| crystal | symmetry | case | theory | work function [eV] |
|---|---|---|---|---|
| Sc2MnRh | Fm-3m | (311) surface | DFT-r2SCAN | 3.18 |
| Ta2C | P63/mmc | (20-21) surface | DFT-r2SCAN | 4.68 |
| LaMgSn | Pnma, No. 62 | (013) face | DFT-r2SCAN | 3.32 |
| Mn6Ni5CuAl4 | R3m | (11-20) surface | DFT-r2SCAN | 4.59 |
| ZrFe3 | R-3m | (10-14) surface | DFT-r2SCAN | 3.53 |
| Mg2CoNi3 | P6_3/mmc, No. 194 | (10-10) face | DFT-r2SCAN | 3.90 |
| AlRh2S4 | C2/m, No. 12 | (22-1) face | r²SCAN+rVV10 | 5.49 |
| LaCo2Al9 | P6/mmm, No. 191 | (11-20) face, spin-paired calculation | DFT-PBEsol | 4.16 |
| trinickel boride (Ni3B) | Pnma, No. 62 | (120) face, spin-paired calculation | r²SCAN+rVV10 | 4.87 |
| LuTe2 | P-3m1, No. 164 | (0001) face | vdW-DF-cx | 5.77 |
| CaScO2 | R-3m, No. 166 | (10-17) face | DFT-r2SCAN | 2.78 |
| Cu2SnTe3 | Imm2, No. 44 | (010) face | r²SCAN+rVV10 | 4.55 |
| breithauptite (NiSb) | P63/mmc | (21-30) surface, no spin | DFT-PBEsol | 4.48 |
| Th3UC4 | Cmmm, No. 65 | (201) face | DFT-PBEsol | 2.59 |
| NiTe3 | P-3m1, No. 164 | (0001) face, spin-paired calculation | r²SCAN+rVV10 | 4.86 |
| Sc2Fe3Co | Cmcm, No. 63 | (001) face | DFT-r2SCAN | 3.01 |